harmonic transition-state theory on rev-vdW-DF2 predicts that CH₃CHCHC(CH₃)O* → CH₃CCHC(CH₃)O* + H* on the Al-terminated RuAl(100) surface (remark: this method missed its lab check on barriers) has a log10 of the forward rate constant in s⁻¹ (200 °C) of 0.3, a log10 of the forward rate constant in s⁻¹ (300 °C) of 2.7, a log10 of the forward rate constant in s⁻¹ (400 °C) of 4.3, a log10 of the backward rate constant in s⁻¹ (300 °C, per site at unit coverages) of 9.5 and a log10 of the reaction probability per collision from the gas (300 °C) of 0.0.
rev-vdW-DF2 with HSE06 band edges gives the Cu interstitial (Cuᵢ) in O₄SiZr in I4₁/amd (Δμi = 0 for all elements, relative to the elemental phases) (remark: a lower state may be missing; not checked against measurements) a formation energy with Fermi level in mid gap of 2.85 eV and a most stable charge with Fermi level in mid gap of 1 e.
ωB97M-V//ωB97X-D3(BJ) predicts that Cl⁻ formation from gas-phase SiCl₃(NSi₂H₆)⁻ by neutral loss of SiCl₂(NSi₂H₆) (remark: not checked against measurements) has a dissociation energy at 0 K of 1.78 eV.
transition-state theory on HSE06-D3(BJ)//r²SCAN+rVV10 predicts that the reaction O-H* + Hf(NMe2)4 → O-Hf(NMe2)3* + HNMe2 (Hf(NMe2)4 = tetrakis(dimethylamido)hafnium) at a full inhibitor layer of ethanol (bound by EtOH + OH* → C2H5O* + H2O; 5.9 per nm²) on amorphous HfO₂ surface bearing 6.7 OH groups per nm² (1.19 nm² periodic slab, gas held at 10 Pa) (remark: not checked against measurements; a lower path may exist; from a constrained structure, not a true saddle; one patch of a glass that a learned potential made; with estimated vibrations) has a log10 of the rate constant of the reaction from the adsorbed state in s⁻¹ (250 °C) of -32.6.
r²SCAN + harmonic transition-state theory gives an O vacancy near the monoclinic-HfO₂(001)/amorphous-SiO₂ interface (6.0 Å into the amorphous SiO2 from interface 1, total charge 0, reaction: Si-Si + H2 → Si-H + H-Si) (remark: one path at one site in one model; an end point may not be fully relaxed; the path dips below its start; the reactants have a lower arrangement; only H's modes are counted; no tunnelling; not checked against measurements) a kinetic isotope effect on the forward rate, hydrogen over deuterium (at 125 °C) of 1.7 and a kinetic isotope effect on the forward rate, hydrogen over deuterium (at 400 °C) of 1.9.
optB88-vdW on rev-vdW-DF2 geometries gives an ordered monolayer of the carboxylic acid C5H10O2 (R-COOH → RCOO* + ½ H2, R = butyl) on bare (0001)-oriented cobalt surface (Γ = 5.44 molecules nm⁻², 2/cell) (remark: not checked against measurements) a reaction energy per molecule (from the uncoated surface and the gas, negative if favourable) of -1.49 eV.
RPBE predicts that Rh in Fm-3m (biaxial tension, εxx = εyy, σzz = 0, z ⊥ (110)) has a mean in-plane true stress (at 0.8% biaxial strain) of 3.90 GPa, a mean in-plane true stress (at 2% biaxial strain) of 9.23 GPa, a mean in-plane true stress (at 4% biaxial strain) of 16.7 GPa, a mean in-plane true stress (at 6% biaxial strain) of 22.4 GPa and a mean in-plane true stress (at 8% biaxial strain) of 26.7 GPa.
LC-ωPBE-D3(BJ)/SMD//B3LYP-D4 with no outer waters predicts that [Ir(H₂O)₆]^3+ + NH₂OH <=> [Ir(NH₂OH)(H₂O)₅]^3+ + H₂O (aqueous) (ligand, in any protonation state: hydroxylamine) (remark: the same calculation in ωB97M-V/SMD missed its lab check; the method's mean absolute error on like measurements is 8.8 log units) has a log10 of the binding constant at 25 °C of 13.0.
DFT-r2SCAN gives cleavage through a sheet of Be on Al sites in the (10-10) plane of AlN in P63mc (wurtzite structure, 1.62 Be per nm² or 1 per 4 primitive cells of the plane, neutral cell, cut between atomic planes 1.79 Å apart, with Al and N outermost on both sides) (remark: on a k-mesh that may miss the band edges) a calculated band gap (rigidly separated, far apart) of 0.97 eV.
DFT-HSE06 predicts that substitutional Tl (Tl_{Si}) in diamond cubic Si in Fd-3m (charge 0, spin 1/2, about C3v symmetry, nucleus: Si with 4 Si at 2.35 to 2.36 Å, 7.89 Å from the atom with the most spin, mean of 3 alike) (remark: probably depends on the cell's size) has a net spin on the atom (in its Voronoi cell) of 0.011 electrons, a net p spin on the atom (in its PAW sphere) of 0.005 electrons and a net d spin on the atom (in its PAW sphere) of 0.001 electrons.
r²SCAN+rVV10 predicts that the band of the antisymmetric deformation of CH3 bonded to N (8 modes per cell) at the reacting site after the step O-H* + HfCp(NMe2)3 → O-Hf(C5H5)(NMe2)2* + HNMe2 on α-cristobalite SiO2(101) with 4.9 single silanols per nm² (1.6 nm² cell) (remark: not checked against measurements; the product may have lower forms) has an infrared intensity (per cell, field normal to the surface) of 19 km/mol.
HSE06+rVV10 on r²SCAN+rVV10 geometries gives Nb/1T-ZrS₂ monolayer with one upper-face S monovacancy (one Nb atom, no substrate) (remark: not checked against measurements) a barrier to pass through the sheet from where it lands (from above) of 1.47 eV and a barrier to pass through the sheet from where it lands (from below) of 2.27 eV.
transition-state theory on optB88-vdW//r²SCAN+rVV10 gives MoO2Cl2 adsorbed on a full inhibitor layer of butyltrihydroxysilane (bound by Si(nBu)(OH)3 → SiC4H11O3* + ½ H2; 5.6 per nm²), less one molecule per cell, on clean (100) surface of TiN (1.78 nm² periodic slab, gas held at 10 Pa) (remark: not checked against measurements; it binds more strongly between the inhibitors; with estimated vibrations) a log10 of the equilibrium fractional coverage by the intact molecule, ignoring reactions (400 °C) of -7.7.
r²SCAN+rVV10 gives Lu-doped tetragonal (P42/nmc) HfO₂ with Lu on 6.25% of cation sites and compensating vacancies on 1.56% of O sites (cell and ions relaxed to zero stress, single Hf₃₀Lu₂O₆₃ SQS cell) a volume per cation site of 32.98 Å³.
harmonic transition-state theory on rev-vdW-DF2 gives CH₃CHCHCH₂* → CH₂CHCHCH₂* + H* on Ir(211) (remark: this method missed its lab check on barriers) a log10 of the forward rate constant in s⁻¹ (200 °C) of 9.9, a log10 of the forward rate constant in s⁻¹ (300 °C) of 10.4, a log10 of the forward rate constant in s⁻¹ (400 °C) of 10.7 and a log10 of the backward rate constant in s⁻¹ (300 °C, per site at unit coverages) of 4.3.
r²SCAN + Kubo-Greenwood on PBEsol geometries predicts that anti-site disordering in AlOs in Pm-3m (chemical long-range order 0.00 on a scale from 0 for random to 1 for ordered, stationary atoms, mean over directions) (remark: not checked against measurements; run without spin, though such a defect may be magnetic; the lattice partly rebuilt itself on relaxing; a cell changed shape, which a film might not allow) has a residual resistivity of 203 μΩ cm.